Q: What does GGA-PBEsol give for Hf3TaO [Pm-3m, No. 221] (uniaxial strain ε = +3% along [110])?
A: The DOS near E_F (about ±0.2 eV) is 0.568 states/eV per atom, the strain energy E_s is 9.802 meV atom⁻¹ and the stress along the uniaxial loading direction (positive for tension) is 6.005 GPa.